CdCuInS₃ (Cm) was studied in r2SCAN, where its average distance from the In site to its 4 nearest neighbors equals 2.492 Å.